At the r²SCAN level, the Co5Ge(203) surface in Cmme shows a vacuum work function of 4.44 eV.

According to r2SCAN+rVV10, the CrAl2Te4(0001) surface in P-3m1 has a vacuum work function of 3.53 eV.

At the r²SCAN level, the InTb6Si2(110) surface in Immm shows a vacuum work function of 3.57 eV.

At the r²SCAN level, the BeFe(110) surface in P4/mmm shows a vacuum work function of 4.53 eV.

At the r2SCAN+rVV10 level, the NbS3(001) surface in P2_1/m shows a vacuum work function of 4.62 eV.

At the r²SCAN level, the GaTi2GeC(100) surface in Pnma shows a vacuum work function of 4.68 eV.

At the r²SCAN level, the Ni2GeSi(111) surface in P2_1/m (spin-unpolarized) shows a vacuum work function of 4.66 eV.

According to r²SCAN, the Au2Ir4Sc5K(001) surface in P4/mmm has a vacuum work function of 2.36 eV.

At the r²SCAN level, the (021) surface of TaPt3 in Pmmn shows a vacuum work function of 4.97 eV.

At the r²SCAN level, the (301) surface of Mg2Zr3N5 in C2/m shows a vacuum work function of 2.37 eV.

At the r²SCAN level, the YB4(111) surface in P4/mbm shows a vacuum work function of 3.14 eV. Measurements on YB4 (phase not stated) find a work function of 3.45 eV (1890 K, effective work function, approximate, thermionic emission).

At the r²SCAN level, the Zr4Ca2C3O3(001) surface in P2_1/m shows a vacuum work function of 2.36 eV.

According to r2SCAN+U+rVV10, the HgCu2O4(211) surface in I4_1/a has a vacuum work function of 6.28 eV.

At the GGA-PBEsol level, the In16Ni16Pr6CaNa(001) surface in C2/m (spin-unpolarized) shows a vacuum work function of 2.77 eV.

According to r²SCAN, the Pd5Ge2(110) surface in C2/c has a vacuum work function of 4.65 eV.

According to r²SCAN, the (100) surface of Nb4O in I4/mmm has a vacuum work function of 3.89 eV.

At the r²SCAN level, the NiTaAs(100) surface in Pnma (spin-unpolarized) shows a vacuum work function of 4.11 eV.

At the r2SCAN+rVV10 level, the Cu6Ni30Ta6NaTe6(001) surface in Cmmm (spin-unpolarized) shows a vacuum work function of 3.06 eV.

According to r²SCAN, the rock-salt ScS(100) surface has a vacuum work function of 2.73 eV.

According to r²SCAN, the Nb9O(11-20) surface in P-3m1 has a vacuum work function of 4.49 eV.

At the r²SCAN level, the (11-20) surface of Li3Ta8Ir8Al3Sn5 in R3m shows a vacuum work function of 4.16 eV.

At the r²SCAN level, the (310) surface of KPt4Si4 in I422 shows a vacuum work function of 3.98 eV.

According to r2SCAN+rVV10, the Ag2Lu5Sb(114) surface in I4/mcm has a vacuum work function of 3.41 eV.

According to r²SCAN, the NbTaN3(013) surface in Pmmn has a vacuum work function of 4.66 eV.